Simulation summary

1. amorphous N51B44Si5 at 2.297 g/cm³: r²SCAN with HSE06's shift (remark: a learned potential made the glass; this method failed a lab check: refractive index) refractive index at 633 nm 2.056
2. Si<sub>17</sub>C<sub>27</sub>O<sub>10</sub>H<sub>46</sub> glass (at.%, 2.289 g/cc): r²SCAN with HSE06's shift (remark: a learned potential made the glass; this method failed a lab check: refractive index) refractive index at 633 nm 1.989